Simulation summary

Q: What does r2SCAN with hybrid band edges give for amorphous Hf$_{0.8}$Al$_{0.2}$O$_{1.9}$/MoSe$_2$ monolayer (remark: a learned potential made the glass; this method failed its lab check)?
A: The electron barrier is 1.876 eV and the hole barrier is 2.715 eV.